Simulation summary

According to harmonic transition-state theory on rev-vdW-DF2, the reaction cyclo[CCH(O)CH2CH2CHCH]* → cyclo[CCH(O)CH2CHCHCH]* + H* on Ru(10-11) (remark: this method missed its lab check on barriers) has a log10 of the forward rate constant in s⁻¹ at 200 °C of 11.2, a log10 of the forward rate constant in s⁻¹ at 300 °C of 11.6, a log10 of the forward rate constant in s⁻¹ at 400 °C of 11.9 and a log₁₀(k_−1/s⁻¹), reverse step, per site with θ = 1 for each reacting adsorbate, T = 300 °C of 6.6.

According to harmonic transition-state theory on rev-vdW-DF2, the reaction BOC(CH3)(CHC(CH3)(O))* → acac* + B* on Mo(321) (acac: acetylacetonate) (remark: this method missed its lab check on barriers) has a log10 of the forward rate constant in s⁻¹ at 200 °C of 7.0, a log10 of the forward rate constant in s⁻¹ at 300 °C of 8.1, a log10 of the forward rate constant in s⁻¹ at 400 °C of 8.8 and a log₁₀(k_−1/s⁻¹), reverse step, per site with θ = 1 for each reacting adsorbate, T = 300 °C of 6.3.